Simulation summary

compound	case	method	result
gas-phase oxidative addition NbHCp2 + SiH4 → NbH2(SiH3)Cp2	-	ωB97X-D3(BJ)	product Si-H distance for the bond that was broken 3.66 Å; Mayer bond index for the cleaved Si-H bond in the product 0.00; new Nb–Si bond length in the product 2.55 Å; product Mayer bond order for the newly created Nb–Si bond 0.87; new Nb–H bond length in the product 1.73 Å; product Mayer bond order for the newly created Nb–H bond 0.87
intermediate in the aqueous cleavage of the Si-H bond of SiH2(GeH3)-H (a cluster model of SiGe) by HF2⁻ with NH4⁺	3 further explicit waters, etchant at 1 mol/L, its parts already together, associative path; at this point: adduct	B3LYP-D4/C-PCM	r(Si–H_leaving) 1.487 Å; silicon–fluorine distance in the new bond 1.847 Å; angle of the new bond relative to the bond to the leaving group 89 degrees
third transition state in the aqueous oxidation of the Si-H bond of Si(SiH3)2(OH)-H (a cluster model of silicon) by peracetic acid with HF	3 further explicit waters, etchant at 1 mol/L, its parts already together, multistep oxidation; at this point: H-O forms, Si-H breaks, O-O breaks and 3 H transfers	B3LYP-D4/C-PCM	r(Si–H_leaving) 1.591 Å; unsigned wavenumber of the imaginary mode 575 1/cm
reactant complex of the gas-phase silylation MoH2Cp2 + Si2Cl6 → MoH(SiCl3)Cp2 + SiHCl3	calculated as a singlet	ωB97X-D3(BJ)	d(Si–H) for the bond formed by the reaction 3.03 Å; Si-H MBO (bond formed on reaction) 0.03
the second intermediate in the aqueous cleavage of the Si-H bond of SiH2(NH2)-H (a cluster model of hydrogen-rich nitride or polysilazane) by HF2⁻	3 further explicit waters, etchant at 1 mol/L, associative path; at this point: adduct	B3LYP-D4/C-PCM	r(Si–H_leaving) 1.533 Å
intermediate in the aqueous oxidation of the Si-H bond of SiH(SiH3)(OH)-H (a cluster model of silicon) by HO2⁻	3 further explicit waters, etchant at 1 mol/L, multistep oxidation; at this point: adduct	B3LYP-D4/C-PCM	r(Si–H_leaving) 1.498 Å
first transition state in the aqueous oxidation of the Si-H bond of Si(SiH3)(OH)2-H (a cluster model of silicon) by H2O2 with HF	3 further explicit waters, etchant at 1 mol/L, its parts already together, multistep oxidation; at this point: Si-O forms and 2 H transfers	B3LYP-D4/C-PCM	r(Si–H_leaving) 1.486 Å; unsigned wavenumber of the imaginary mode 417 1/cm; bond-forming Si–O distance 1.867 Å; attack angle relative to the bond to the leaving group 91 degrees
second intermediate in the aqueous oxidation of the Si-H bond of SiH(OH)2-H by peracetic acid	3 further explicit waters, etchant at 1 mol/L, multistep oxidation; at this point: adduct	B3LYP-D4/C-PCM	r(Si–H_leaving) 1.485 Å
second transition state in the aqueous cleavage of the Si-H bond of SiH(OH)2-H by water	3 further explicit waters, in pure water, associative path; at this point: Si-H breaks and H transfer	B3LYP-D4/C-PCM	r(Si–H_leaving) 1.697 Å; unsigned wavenumber of the imaginary mode 970 1/cm
transition state of the gas-phase protolysis SiH2(N(CH3)2)(OH) + H2O → SiH(N(CH3)2)(OH)2 + H2	on the singlet surface	ωB97X-D3(BJ)	distance between the Si and H atoms of the bond being broken 1.78 Å; Mayer bond order for the Si-H bond being cleaved 0.49; distance between the H and O atoms of the bond being broken 1.14 Å; Mayer bond order for the H-O bond being cleaved 0.53; r(Si–O) for the bond being formed 1.88 Å; Mayer bond order of the incipient Si···O bond 0.66